Formula & Case & Functional & Remark & Segregation energy E$_{seg}$ (zero: solute substituting in bulk RuAl, negative: bound) [eV] \\
\hline
Mn in place of Ru at the Σ = 7 (321) symmetric tilt grain boundary (tilt axis [$\bar{1}$11]) in CsCl-type RuAl & Ru substitutional site, 2.1 Å off the boundary plane, 1 solute/1.00 nm² & r2SCAN meta-GGA & not checked against measurements & -0.17 \\